DFT results

cesium magnesium tin telluride (Cs₂MgSnTe₄) in I4̄2m, neutral missing Mg atom (v_Mg) by r²SCAN+rVV10 => vacancy-induced Δμ_tot 0.00 μB